Computed values

According to PBEsol on HSE06 geometries, Zn on Si's site in diamond cubic Si (Fd-3m) (charge -1, spin 1/2, about Cs symmetry) has a spin population summed over all Si atoms of 0.91 electrons and a spin population summed over all Zn atoms of 0.09 electrons.